Calculated properties

Within HISS, the (101) surface of RbCo2Se2 (I4/mmm) (7.4 Å film) is found to have a highest spin moment of any atom of 2.325 μB.